First-principles data

AgSn5Sb4 (space group No. 139) | r2SCAN+rVV10 | d_NN(Ag–Sn) 2.86 Å | d_NN(Sn–Sb) 3.02 Å
K4Y3US8 (space group No. 166) | r2SCAN+rVV10 | occupation n_3p per K atom 6.0 | centre of gravity of the occupied K 3p states with respect to the top of the valence band -15.12 eV | occupation n_4d per Y atom 1.7 | occupation n_6d per U atom 2.0 | occupation n_5f per U atom 3.2 | centre of gravity of the occupied U 5f states with respect to the top of the valence band -0.20 eV
CoNi4Zn5 (space group No. 123) | r²SCAN | DOS at E_F 0.31 per eV per atom
SrErIO6 (space group No. 163) | r²SCAN | density-of-states mass of conduction electrons 0.68 m0 | electron effective density of states (Nc) at room temperature 1.4e+19 per cm³ | energy of the next conduction band above the lowest one 0.36 eV | effective hole mass 5.6 m0 | hole DOS mass m_dh 8.5 m0 | valence-band effective DOS at room temperature 6.2e+20 per cm³